formula & space group & method & R(450 nm) [%] & R(550 nm) [%] & R(633 nm) [%] & R(650 nm) [%] \\
\hline
orthorhombic Zn₅PdSr₂ & Cmcm, orthorhombic & r2SCAN & 66 & 69 & 70 & 70 \\
Rh2B & Pnma & r2SCAN & 57 & 62 & 63 & 64 \\